Relaxed structures from a DFT study of Mo on Si's site at the 90° Shockley partial in Si (Fd-3m)

They can include metastable forms and reference structures, such as a clean host or a free molecule. Learned potentials proposed many of the starting structures, and made any amorphous part.

The defect in the dipole's cell (MoSi575, charge +2, net moment 0.9 μB), relaxed in r2SCAN:
576
Lattice="18.8602 -18.9094 0.0129 21.0645 18.9094 -0.0214 0 0 15.3992" pbc="T T T"
Si 19.642 -16.148 0.025
Si 21.833 -15.351 0.023
Si 15.072 -12.989 0.024
Si 21.734 -12.993 0.014
Si 17.294 -12.198 0.021
Si 23.92 -12.17 0.008
Si 10.549 -9.868 0.026
Si 17.259 -9.833 0.014
Si 19.485 -9.05 0.009
Si 19.515 -6.688 0.007
Si 8.261 -5.886 0.015
Si 15.067 -5.896 0.005
Si 21.743 -5.9 0
Si 8.186 -3.513 0.002
Si 15.168 -3.529 0.003
Si 21.851 -3.539 0.002
Si 3.682 -2.759 0.024
Si 17.44 -2.753 0.001
Si 17.742 -0.403 0.01
Si 1.09 0.399 0.037
Si 34.029 2.721 0.025
Si 7.342 2.788 0.001
Si 20.263 2.752 0.003
Si 13.747 2.895 0.011
Si 22.513 3.544 0.007
Si 15.955 3.609 0.002
Si 36.237 3.558 0.016
Si 29.365 5.826 0.036
Si 16.016 5.946 0
Si 22.62 5.904 0.004
Si 31.61 6.638 0.015
Si 18.226 6.715 -0.002
Si 24.865 6.675 0.013
Si 24.895 9.044 0.007
Si 18.247 9.064 -0.003
Si 13.845 9.823 0.006
Si 27.13 9.825 0.022
Si 20.457 9.851 -0.004
Si 13.831 12.16 0.004
Si 20.422 12.208 -0.007
Si 27.104 12.201 0.006
Si 16.018 12.959 -0.016
Si 22.632 12.995 -0.003
Si 22.535 15.355 -0.004
Si 18.099 16.143 -0.01
Si 3.353 -0.399 0.087
Si 7.634 0.425 0.074
Si 29.336 3.428 0.066
Si 13.353 0.613 0.261
Si 11.139 0.615 1.254
Mo 31.245 -1.259 1.361
Si 11.72 -3.426 1.807
Si 33.489 -0.394 1.782
Si 10.58 2.866 1.757
Si 18.424 -12.98 1.944
Si 25.024 -12.959 1.92
Si 13.906 -12.243 1.949
Si 20.632 -12.195 1.937
Si 13.895 -9.853 1.936
Si 20.595 -9.837 1.931
Si 27.181 -9.818 1.895
Si 16.134 -9.056 1.942
Si 29.402 -9.095 1.908
Si 22.804 -9.042 1.928
Si 29.365 -6.772 1.904
Si 16.166 -6.681 1.941
Si 22.831 -6.69 1.923
Si 9.436 -6.639 1.935
Si 31.548 -5.977 1.923
Si 18.412 -5.903 1.934
Si 25.048 -5.911 1.91
Si 11.687 -5.825 1.872
Si 25.145 -3.558 1.909
Si 18.519 -3.539 1.936
Si 27.374 -2.798 1.921
Si 33.698 -2.769 1.871
Si 14.057 -2.7 1.907
Si 20.77 -2.748 1.924
Si 27.7 -0.457 1.87
Si 21.053 -0.396 1.911
Si 23.326 0.392 1.861
Si 37.73 0.421 1.932
Si 23.625 2.741 1.921
Si 4.079 2.76 1.938
Si 16.97 2.759 1.931
Si 19.196 3.549 1.93
Si 25.918 3.486 1.924
Si 6.232 3.606 1.905
Si 12.714 3.73 1.915
Si 32.734 5.815 1.939
Si 19.299 5.906 1.924
Si 25.993 5.865 1.928
Si 12.735 6.038 1.921
Si 14.948 6.745 1.924
Si 21.524 6.698 1.927
Si 8.343 6.767 1.855
Si 28.269 9.026 1.946
Si 14.951 9.076 1.928
Si 21.557 9.059 1.924
Si 23.783 9.844 1.928
Si 17.151 9.857 1.92
Si 17.114 12.203 1.917
Si 23.757 12.21 1.925
Si 19.309 12.996 1.917
Si 25.981 13.005 1.931
Si 19.205 15.348 1.913
Si 21.397 16.148 1.919
Si 21.095 18.509 1.937
Si 16.331 -16.131 1.956
Si 18.534 -15.338 1.953
Si 9.432 -9.043 1.951
Si 31.518 -3.628 2.04
Si 4.834 -3.537 1.953
Si 7.059 -2.709 1.959
Si 14.533 -0.372 2.007
Si 4.485 0.413 2.006
Si 16.751 0.404 1.958
Si 32.76 3.404 1.952
Si 28.253 6.626 1.974
Si 6.796 -0.342 2.109
Si 30.414 2.71 2.052
Si 29.868 0.434 2.454
Si 11.236 -0.343 3.461
Si 9.472 3.683 3.692
Si 23.89 -9.846 3.849
Si 26.09 -9.064 3.828
Si 26.091 -6.734 3.837
Si 12.792 -6.629 3.828
Si 28.307 -6.024 3.84
Si 21.745 -5.901 3.847
Si 28.334 -3.715 3.838
Si 34.761 -3.55 3.849
Si 21.854 -3.545 3.842
Si 24.084 -2.757 3.833
Si 10.66 -2.65 3.755
Si 24.323 -0.405 3.809
Si 36.648 -0.393 3.837
Si 26.558 0.356 3.762
Si 34.38 0.398 3.811
Si 13.688 2.783 3.821
Si 22.528 3.54 3.846
Si 15.903 3.558 3.85
Si 15.993 5.912 3.847
Si 22.633 5.905 3.847
Si 9.45 6.009 3.757
Si 18.208 6.694 3.845
Si 24.88 6.681 3.849
Si 11.643 6.777 3.84
Si 18.237 9.046 3.84
Si 11.633 9.099 3.841
Si 24.913 9.058 3.849
Si 20.447 9.841 3.847
Si 13.838 9.86 3.836
Si 20.413 12.199 3.842
Si 15.997 13.005 3.824
Si 22.622 12.986 3.847
Si 22.518 15.344 3.842
Si 18.086 16.16 3.824
Si 19.651 -16.14 3.878
Si 21.84 -15.34 3.874
Si 15.074 -12.99 3.872
Si 21.735 -12.987 3.863
Si 17.297 -12.202 3.868
Si 23.929 -12.192 3.854
Si 10.55 -9.866 3.873
Si 17.264 -9.838 3.862
Si 19.489 -9.054 3.857
Si 12.777 -9.027 3.854
Si 19.52 -6.694 3.853
Si 15.054 -5.867 3.864
Si 8.324 -5.806 3.869
Si 15.128 -3.49 3.868
Si 8.312 -3.391 3.857
Si 3.658 -2.768 3.869
Si 17.422 -2.74 3.862
Si 3.342 -0.405 3.878
Si 17.729 -0.39 3.918
Si 1.114 0.41 3.86
Si 13.433 0.425 3.898
Si 20.002 0.399 3.869
Si 27.005 2.693 3.878
Si 34.008 2.748 3.868
Si 20.277 2.752 3.852
Si 7.298 2.891 3.857
Si 36.233 3.557 3.855
Si 29.361 5.835 3.935
Si 31.614 6.642 3.871
Si 27.152 9.857 3.863
Si 13.814 12.203 3.852
Si 27.148 12.25 3.852
Si 30.44 -2.762 4
Si 29.336 3.438 4.008
Si 7.705 0.601 4.125
Si 29.857 -0.516 4.625
Si 9.91 0.605 5.123
Si 27.649 -0.61 5.574
Si 10.449 2.851 5.624
Si 27.192 -9.826 5.749
Si 11.71 -3.435 5.74
Si 12.661 3.586 5.746
Si 12.704 5.932 5.749
Si 8.357 6.749 5.707
Si 17.104 12.187 5.744
Si 16.311 -16.14 5.808
Si 18.519 -15.348 5.804
Si 18.416 -12.989 5.797
Si 25.023 -12.944 5.793
Si 13.945 -12.197 5.797
Si 20.625 -12.204 5.79
Si 13.915 -9.823 5.779
Si 20.586 -9.847 5.785
Si 22.794 -9.059 5.774
Si 29.398 -9.06 5.777
Si 9.43 -9.048 5.8
Si 16.15 -9.043 5.785
Si 16.18 -6.675 5.778
Si 22.812 -6.712 5.774
Si 29.393 -6.737 5.783
Si 9.434 -6.647 5.792
Si 31.586 -5.96 5.8
Si 18.424 -5.901 5.777
Si 25.022 -5.944 5.764
Si 11.681 -5.832 5.767
Si 4.819 -3.554 5.785
Si 25.087 -3.61 5.765
Si 18.535 -3.541 5.774
Si 27.298 -2.897 5.759
Si 33.704 -2.763 5.787
Si 7.03 -2.711 5.774
Si 14.018 -2.695 5.816
Si 20.787 -2.747 5.77
Si 21.081 -0.397 5.783
Si 33.425 -0.405 5.768
Si 4.321 0.407 5.832
Si 16.592 0.408 5.84
Si 23.328 0.402 5.765
Si 37.745 0.415 5.756
Si 4.081 2.773 5.788
Si 16.958 2.751 5.776
Si 23.61 2.753 5.779
Si 19.192 3.541 5.771
Si 25.886 3.519 5.783
Si 32.867 3.53 5.821
Si 6.24 3.629 5.8
Si 19.298 5.902 5.769
Si 25.979 5.889 5.784
Si 32.787 5.899 5.796
Si 14.91 6.716 5.76
Si 21.526 6.689 5.771
Si 28.231 6.667 5.829
Si 14.926 9.066 5.762
Si 21.558 9.051 5.769
Si 28.259 9.051 5.799
Si 17.136 9.839 5.753
Si 23.784 9.832 5.774
Si 23.752 12.199 5.769
Si 19.299 12.994 5.76
Si 25.975 12.989 5.776
Si 19.197 15.349 5.755
Si 21.395 16.148 5.763
Si 21.132 18.516 5.767
Si 31.575 -3.631 5.855
Si 6.53 -0.376 5.888
Si 14.269 -0.334 5.943
Si 30.643 2.705 5.925
Si 31.246 0.406 6.239
Si 9.817 -0.376 7.308
Si 10.409 -2.684 7.598
Si 26.765 0.34 7.585
Si 9.468 3.673 7.582
Si 9.442 5.996 7.633
Si 19.643 -16.147 7.73
Si 21.834 -15.348 7.725
Si 15.072 -12.989 7.728
Si 21.737 -12.989 7.716
Si 17.293 -12.198 7.724
Si 23.923 -12.163 7.709
Si 10.548 -9.863 7.729
Si 17.26 -9.832 7.716
Si 23.895 -9.82 7.702
Si 12.783 -9.051 7.706
Si 19.485 -9.05 7.71
Si 26.103 -9.039 7.674
Si 12.813 -6.666 7.679
Si 19.515 -6.688 7.708
Si 26.122 -6.699 7.687
Si 8.26 -5.888 7.716
Si 15.068 -5.894 7.705
Si 21.742 -5.9 7.7
Si 28.334 -5.931 7.703
Si 28.384 -3.586 7.718
Si 34.811 -3.626 7.677
Si 8.185 -3.514 7.702
Si 15.168 -3.528 7.702
Si 21.852 -3.539 7.7
Si 3.678 -2.76 7.721
Si 17.441 -2.753 7.698
Si 24.088 -2.751 7.69
Si 17.746 -0.402 7.706
Si 24.449 -0.407 7.654
Si 36.733 -0.403 7.688
Si 19.986 0.401 7.687
Si 34.525 0.383 7.657
Si 27.028 2.699 7.682
Si 34.02 2.717 7.746
Si 7.343 2.788 7.7
Si 20.265 2.752 7.701
Si 13.748 2.895 7.708
Si 22.516 3.543 7.704
Si 15.955 3.611 7.692
Si 36.231 3.556 7.724
Si 29.362 5.831 7.744
Si 16.015 5.95 7.685
Si 22.622 5.903 7.703
Si 31.608 6.647 7.72
Si 11.647 6.739 7.669
Si 18.225 6.719 7.689
Si 24.868 6.672 7.711
Si 24.896 9.041 7.706
Si 11.642 9.062 7.67
Si 18.244 9.069 7.684
Si 13.843 9.838 7.694
Si 27.131 9.821 7.728
Si 20.455 9.852 7.691
Si 13.82 12.175 7.711
Si 20.418 12.209 7.687
Si 27.105 12.199 7.709
Si 16.017 12.95 7.672
Si 22.63 12.994 7.693
Si 22.53 15.354 7.69
Si 18.107 16.142 7.687
Si 30.589 -2.825 7.822
Si 3.355 -0.399 7.794
Si 1.094 0.4 7.756
Si 7.635 0.425 7.774
Si 29.335 3.436 7.784
Si 13.354 0.612 7.958
Si 31.147 -0.601 8.407
Si 11.14 0.613 8.951
Si 33.344 -0.604 9.408
Si 11.72 -3.426 9.507
Si 10.581 2.864 9.454
Si 18.418 -12.988 9.646
Si 25.023 -12.963 9.619
Si 20.627 -12.199 9.638
Si 13.889 -9.862 9.638
Si 20.591 -9.842 9.631
Si 27.182 -9.826 9.594
Si 16.128 -9.062 9.642
Si 29.401 -9.105 9.606
Si 22.8 -9.044 9.627
Si 29.396 -6.787 9.605
Si 16.162 -6.685 9.641
Si 22.826 -6.693 9.623
Si 9.435 -6.641 9.637
Si 18.407 -5.906 9.633
Si 25.041 -5.912 9.61
Si 11.686 -5.826 9.574
Si 25.134 -3.559 9.617
Si 18.514 -3.541 9.634
Si 33.748 -2.896 9.619
Si 27.349 -2.786 9.64
Si 14.058 -2.7 9.606
Si 20.763 -2.749 9.62
Si 21.042 -0.396 9.613
Si 27.634 -0.432 9.615
Si 23.31 0.394 9.57
Si 23.624 2.743 9.622
Si 4.079 2.758 9.638
Si 16.969 2.764 9.626
Si 25.918 3.49 9.629
Si 6.232 3.604 9.604
Si 19.196 3.552 9.627
Si 12.715 3.727 9.612
Si 32.719 5.799 9.641
Si 19.297 5.91 9.62
Si 25.991 5.865 9.631
Si 12.736 6.033 9.615
Si 14.952 6.734 9.612
Si 21.523 6.697 9.625
Si 8.342 6.761 9.553
Si 14.957 9.06 9.608
Si 21.554 9.059 9.621
Si 17.154 9.848 9.613
Si 23.781 9.842 9.627
Si 17.119 12.191 9.608
Si 23.754 12.209 9.623
Si 19.311 12.991 9.614
Si 25.979 13.005 9.631
Si 19.213 15.343 9.611
Si 21.4 16.144 9.618
Si 21.074 18.503 9.644
Si 16.32 -16.146 9.662
Si 18.524 -15.346 9.655
Si 13.893 -12.255 9.651
Si 9.43 -9.046 9.656
Si 31.586 -6.015 9.677
Si 31.575 -3.692 9.734
Si 4.831 -3.538 9.651
Si 7.057 -2.711 9.658
Si 14.535 -0.372 9.706
Si 4.489 0.411 9.709
Si 16.753 0.406 9.655
Si 37.695 0.401 9.651
Si 32.732 3.384 9.661
Si 28.256 6.61 9.69
Si 28.27 9.016 9.655
Si 6.798 -0.344 9.81
Si 30.388 2.641 9.771
Si 29.833 0.335 10.088
Si 11.238 -0.343 11.16
Si 9.472 3.675 11.39
Si 23.882 -9.857 11.547
Si 26.082 -9.08 11.525
Si 26.079 -6.753 11.531
Si 12.789 -6.636 11.529
Si 28.294 -6.057 11.521
Si 21.733 -5.907 11.545
Si 28.32 -3.754 11.533
Si 21.835 -3.55 11.541
Si 24.057 -2.758 11.529
Si 10.66 -2.65 11.454
Si 24.293 -0.406 11.524
Si 36.537 -0.42 11.521
Si 34.201 0.318 11.456
Si 26.509 0.367 11.486
Si 13.688 2.783 11.521
Si 22.526 3.542 11.547
Si 15.904 3.558 11.548
Si 15.993 5.911 11.545
Si 22.63 5.906 11.548
Si 9.448 5.999 11.455
Si 18.208 6.693 11.546
Si 11.643 6.761 11.537
Si 18.236 9.046 11.541
Si 11.637 9.078 11.534
Si 24.911 9.058 11.55
Si 13.86 9.787 11.54
Si 20.446 9.839 11.547
Si 13.855 12.1 11.541
Si 20.413 12.196 11.542
Si 16.022 12.949 11.542
Si 22.622 12.983 11.546
Si 22.517 15.341 11.544
Si 18.113 16.148 11.536
Si 19.648 -16.146 11.576
Si 21.836 -15.345 11.573
Si 15.056 -13.018 11.571
Si 21.731 -12.994 11.562
Si 17.28 -12.218 11.568
Si 23.924 -12.2 11.553
Si 10.544 -9.881 11.576
Si 17.255 -9.851 11.561
Si 19.479 -9.063 11.556
Si 12.771 -9.037 11.555
Si 19.511 -6.701 11.552
Si 15.05 -5.871 11.564
Si 8.322 -5.807 11.569
Si 34.828 -3.62 11.557
Si 15.126 -3.493 11.568
Si 8.311 -3.392 11.557
Si 30.443 -2.868 11.648
Si 3.656 -2.77 11.569
Si 17.419 -2.74 11.562
Si 3.34 -0.408 11.575
Si 17.725 -0.388 11.619
Si 1.11 0.404 11.556
Si 13.435 0.426 11.597
Si 19.997 0.4 11.573
Si 26.993 2.69 11.589
Si 33.973 2.687 11.562
Si 20.274 2.754 11.551
Si 7.297 2.887 11.555
Si 36.2 3.525 11.554
Si 29.362 5.78 11.65
Si 31.601 6.62 11.574
Si 24.878 6.681 11.552
Si 27.15 9.856 11.564
Si 27.146 12.249 11.551
Si 7.708 0.598 11.825
Si 29.341 3.36 11.752
Si 29.95 -0.629 12.315
Si 9.912 0.604 12.823
Si 27.698 -0.624 13.22
Si 10.449 2.849 13.324
Si 27.183 -9.844 13.444
Si 31.626 -3.789 13.419
Si 11.71 -3.436 13.439
Si 27.258 -2.904 13.411
Si 37.708 0.398 13.416
Si 12.662 3.583 13.448
Si 8.354 6.735 13.404
Si 16.303 -16.153 13.497
Si 18.512 -15.356 13.499
Si 18.41 -12.996 13.494
Si 25.018 -12.952 13.491
Si 13.919 -12.231 13.495
Si 20.619 -12.211 13.488
Si 20.58 -9.854 13.483
Si 13.902 -9.848 13.477
Si 9.429 -9.051 13.499
Si 16.139 -9.057 13.484
Si 22.787 -9.066 13.471
Si 29.392 -9.094 13.468
Si 29.381 -6.777 13.458
Si 16.173 -6.686 13.478
Si 22.8 -6.719 13.47
Si 9.434 -6.649 13.491
Si 31.6 -6.09 13.467
Si 25.008 -5.952 13.452
Si 18.418 -5.907 13.477
Si 11.68 -5.833 13.466
Si 4.819 -3.554 13.484
Si 25.057 -3.617 13.456
Si 18.529 -3.545 13.475
Si 33.717 -2.812 13.459
Si 7.03 -2.712 13.474
Si 14.017 -2.695 13.516
Si 20.778 -2.749 13.473
Si 33.343 -0.475 13.498
Si 21.072 -0.398 13.491
Si 4.323 0.404 13.527
Si 16.59 0.411 13.542
Si 23.315 0.403 13.477
Si 4.079 2.769 13.486
Si 16.956 2.754 13.478
Si 23.606 2.754 13.483
Si 32.816 3.446 13.515
Si 19.19 3.542 13.473
Si 25.881 3.521 13.49
Si 6.239 3.623 13.499
Si 32.758 5.837 13.493
Si 12.704 5.928 13.452
Si 19.296 5.904 13.472
Si 25.977 5.889 13.488
Si 14.916 6.697 13.473
Si 21.524 6.689 13.473
Si 28.232 6.659 13.524
Si 14.937 9.038 13.478
Si 28.259 9.045 13.495
Si 21.556 9.051 13.471
Si 17.142 9.824 13.469
Si 23.782 9.832 13.475
Si 17.118 12.169 13.463
Si 23.751 12.199 13.47
Si 19.307 12.989 13.466
Si 25.974 12.99 13.475
Si 19.21 15.346 13.465
Si 21.402 16.146 13.471
Si 21.11 18.51 13.451
Si 6.531 -0.377 13.586
Si 14.268 -0.333 13.644
Si 30.625 2.491 13.691
Si 31.154 0.087 14.232
Si 9.817 -0.376 15.009
Si 30.501 -2.906 15.211
Si 26.81 0.323 15.246
Si 10.41 -2.683 15.297
Si 24.474 -0.409 15.347
Si 34.554 0.394 15.288
Si 9.468 3.673 15.283
Si 9.44 5.995 15.334
Si 23.886 -9.829 15.4
Si 12.783 -9.054 15.403
Si 26.094 -9.057 15.369
Si 12.813 -6.668 15.377
Si 26.093 -6.722 15.376
Si 28.309 -5.987 15.373
Si 28.309 -3.651 15.363
Si 34.789 -3.612 15.375
Si 24.086 -2.749 15.388
Si 36.752 -0.402 15.38
Si 19.981 0.401 15.392
Si 27.032 2.688 15.382
Si 11.646 6.737 15.372
Si 11.639 9.06 15.373
